Computed values

1. V3Fe4Ga (space group Pmmm, #47): r2SCAN meta-GGA (remark: doubtful) magnetic moment per atom 0.5 Bohr magnetons per atom